First-principles data

We ran GFN1-xTB (tight binding) on AlGa3P2As2 in Cm and found that its volume is 22.7 Å³ per atom. When CoCu2Ni3 in P3m1, #156 (+2.4% [11-20] uniaxial strain) is calculated with DFT-PBEsol, the lattice constant a is 2.463 Å, the lattice constant c is 12.10 Å, the density is 9.311 g/cm³, the mean distance to the nearest neighbour is 2.446 Å, the shortest distance from Co to its first shell of neighbours is 2.431 Å and the longest distance from Co to its first shell of neighbours is 2.525 Å. When S2Te2Y3 in C2/m, #12 is calculated with DFT-r2SCAN, the volume is 29.9 Å³ per atom. When CuPt4Ti in F-43m, #216 is calculated with DFT-PBEsol, the lowest optical phonon at the zone centre (negative if imaginary) is -77.14 cm⁻¹.